formula & space group & theory & result \\
\hline
Zn3MoN4 & Pmn21, no. 31 & hybrid DFT (HSE06) & computed E_g^dir 3.564 eV \\
NbPtS3Se & P3m1, no. 156 & HSE06+D3(BJ) & density of states within about 0.2 eV of the Fermi energy 0.398 states/eV per atom \\